| crystal | case | method | remark | lower bound on the imaginary frequency of the transition state [cm⁻¹] |
|---|---|---|---|---|
| amorphous SiO2 with 4.1 Si-CH3 per nm² | etch step (*O)3Si(CH3) + HF(g) + H2O(g) → (*O)2SiF(CH3) + *OH + H2O(g) (HF breaking the Si-O back bond, with H2O as the proton's relay), at the Si that starts bonded to O at 1.62, O at 1.64, O at 1.67 and C at 1.85 Å, whose 1.62 Å bond breaks, 1.45 nm² cell | r2SCAN+rVV10 | one patch of a glass that a learned potential made; one site of one small amorphous model | 392 |